First-principles data

pristine Ru(0001), surface Ru atom (bonded to 9 Ru, and to Al of the adsorbate; level with the adsorbate-free surface's top heavy atom) beside intact adsorbed AlMeCl2, adsorption density 0.99 nm⁻² by r²SCAN+rVV10 (remark: at best metastable, as a reacted form is lower) → d_min(Ru–Ru) 2.58 Å, largest bonded Ru–Ru distance 2.77 Å, length of the Ru-Al bond to the adsorbed species 2.54 Å